Computed values

Calculations on Cr on Ti's site in tetragonal SrTiO3 [I4/mcm] (charge 0, spin 1, about C1 symmetry, nucleus: O with 1 Ti at 1.89 Å, 1 Cr at 1.97 Å and 2 Sr at 2.69 to 2.70 Å, 1.97 Å from the atom with the most spin) with r2SCAN on HSE06 geometries (remark: some of the distortion may be the host's own; in a test radical the isotropic part was over 25% off the all-electron value) yield an isotropic ¹⁷O hyperfine coupling a of -0.76 MHz and an axial ¹⁷O hyperfine coupling b (A∥ = a + 2b) of 1.11 MHz.

Calculations on the Ga–Mg complex (Ga_Al–Mg_Al) in alpha-aluminium oxide [R-3c] (charge +1, spin 1, about C1 symmetry, nucleus: O with 3 Al at 1.88 to 2.06 Å and 1 Mg at 2.34 Å, with the most spin) with PBEsol on HSE06 geometries yield an isotropic ¹⁷O hyperfine coupling a of -11.7 MHz, an axial ¹⁷O hyperfine coupling b (A∥ = a + 2b) of -36.8 MHz, a quadrupole coupling eQVzz/h of ¹⁷O of -6.88 MHz and a net spin on the atom (in its Voronoi cell) of 0.481 electrons.

Calculations on Mn on the Ti site in anatase titania (charge -1, spin 2, about D2d symmetry, nucleus: O with 2 Ti at 1.85 to 1.92 Å and 1 Mn at 2.02 Å, 2.02 Å from the atom with the most spin, mean of 4 alike) with r2SCAN on HSE06 geometries (remark: in a test radical the isotropic part was over 25% off the all-electron value) yield an isotropic ¹⁷O hyperfine coupling a of -11.4 MHz and an axial ¹⁷O hyperfine coupling b (A∥ = a + 2b) of -0.57 MHz.

With PBEsol on HSE06 geometries, we obtain for Si on Zr's site next to Ti on Zr's site in monoclinic ZrO2 [P21/c] (charge -1, spin 1/2, about C1 symmetry, nucleus: O with 1 Ti at 2.12 Å and 3 Zr at 2.14 to 2.26 Å, 2.12 Å from the atom with the most spin) an isotropic ¹⁷O hyperfine coupling a of 3.44 MHz, an axial ¹⁷O hyperfine coupling b (A∥ = a + 2b) of -2.43 MHz, a quadrupole coupling eQVzz/h of ¹⁷O of -0.89 MHz and a net spin on the atom (in its Voronoi cell) of 0.019 electrons.